Pd₅Sr (P6/mmm), (101̄1) surface, a half layer of Pd termination above Pd and SrPd₂ by r²SCAN => work function 4.25 eV
InSbTe₃ (R3m) by r2SCAN+rVV10 => exfoliation energy 19.4 meV/Å², exfoliation energy 62 meV/atom, layer step in vacuum level 0.47 eV
diamond cubic Si, complex of a substitutional C impurity and a C interstitial defect by HSE (remark: another spin is within 0.1 eV) => net spin moment (charge 0) 2 μB
ZrMgN₂ (R3̄m), H interstitial defect by r2SCAN with HSE06 band edges => transition level below conduction band (+1/0) 0.00 eV
WSrBa₂O₆ (C2/m), F dopant on an O site, 4i site at (0.28, 0, 0.21), under the growth conditions most favorable for the defect by r2SCAN with HSE06 band edges (remark: further charges may be stable) => formation energy with Fermi level at valence band top (charge +1) -2.88 eV, formation energy with Fermi level at valence band top (charge 0) 0.88 eV
anatase (TiO₂), Fe interstitial defect by r2SCAN with HSE06 band edges (remark: further charges may be stable) => unpaired electrons (charge +4) 4, unpaired electrons (charge +3) 5, unpaired electrons (charge +2) 4, unpaired electrons (charge +1) 3
B1 CaS, H interstitial defect, under the most favorable growth conditions for the defect by r2SCAN with HSE06 band edges => formation energy with Fermi level at valence band top (charge +1) 0.23 eV, formation energy with Fermi level at valence band top (charge 0) 2.84 eV, formation energy with Fermi level at valence band top (charge -1) 4.64 eV
Nb0.25Sc0.75B2 (P6/mmm), random alloy by r²SCAN => volume 9.7 Å³ per atom
TaAgO₃ (R3̄c), F dopant on an O site, chemical potential limit: equilibrium with host decomposition phases by r2SCAN with HSE06 band edges (remark: further charges may be stable) => formation energy with Fermi level at valence band top (charge +1) -1.20 eV, formation energy with Fermi level at valence band top (charge 0) 2.17 eV
fluorite-type BaCl₂, (1 1 1) surface, Cl termination above Ba, from the bulk band edges by HSE => electron affinity 1.21 eV
Bi₂Te₂S (R3̄m) by r2SCAN+rVV10 => layer electron affinity 4.46 eV, layer thickness between outermost nuclei 7.04 Å, layer strain when freed -0.3 %, layer spacing in the crystal 10.18 Å, shortest contact between layers 4.01 Å
columbite-type V₂MgO₆ (Pbcn), Li dopant on a Mg site, under the most favorable growth conditions for the defect by r2SCAN with HSE06 band edges => formation energy with Fermi level in mid gap 0.76 eV
β-Si₃N₄, migration of the Cr interstitial, q=+1, unpaired electrons: 5 by r²SCAN (remark: this method missed its lab check) => migration barrier (along [0 0 1]) 0.13 eV
Ag2InGaS4 (I-4), S vacancy by r2SCAN with HSE06 band edges => zero phonon line (hole capture at charge -1) 1.58 eV, relaxation energy (hole capture at charge -1) 0.18 eV, emission peak if radiative (hole capture at charge -1) 1.39 eV, emission width at 300 K (hole capture at charge -1) 0.25 eV
Be₁₂Ti (I4/mmm), neutral vacancy on the Be sublattice, Be-rich chemical potentials, position 8i, (x, y, z) = (0.35, 0, 0) by r²SCAN => unrelaxed formation energy 1.82 eV, change of net moment 0.0 μB
zinc-blende ZnS, complex of a vacancy on the S sublattice and a vacancy on the Zn sublattice by HSE => net spin moment (charge 0) 0 μB, net spin moment (charge -2) 0 μB